Computed values

crystal  space group  system  theory  result
AlCoV  Cmcm, no. 63  -  PBEsol  bulk elastic modulus 195 GPa
LaN2  C2/c, no. 15  neutral nitrogen vacancy (V_N), in the nitrogen-rich limit  r²SCAN  ΔEf 0.11 eV